{"formula": "gas-phase dissociation Hdmap⁺ → CH2NMe2 + CH3CHOH⁺", "case": "parent molecule: 1-dimethylamino-2-propanol", "xc": "ωB97M-V//ωB97X-D3(BJ)", "remark": "not checked against measurements", "energy change on dissociation at 0 K [eV]": 2.43}